formula, space group, system, method, remark, result
β-Si3N4(0001) functionalized with NH2 at 6.0/nm² and NH at 6.0/nm², -, "band of the symmetric N-H stretch of weakly hydrogen-bonded NH2 bonded to Si (3 modes per cell) at the reacting site before the step N-H* + HfCp(NMe2)3 → N-Hf(C5H5)(NMe2)2* + HNMe2, 1.5 nm² cell", rev-vdW-DF2, such values missed their lab check in r2SCAN+rVV10, harmonic wavenumber (intensity-weighted mean) 3391 cm-1
Si-I, -, "oxygen–tellurium complex (O_i–Te_Si), charge +1, Cs symmetry, local vibrational mode: the highest of 2, an asymmetric Si-O-Si stretch", RPBE at r2SCAN's lattice, -, "harmonic wavenumber (64-site cell, one k-point) 1067 cm-1"
quartz (SiO2), P3_221, "fluorine–fluorine complex (F_i–F_O), charge 0, C1 symmetry, local vibrational mode: the 2nd highest of 2, in a phonon gap", HSE06 at r2SCAN's lattice, "its lab check passed, but had no case like this; may lie within the host's longitudinal optical band", harmonic wavenumber 912 cm-1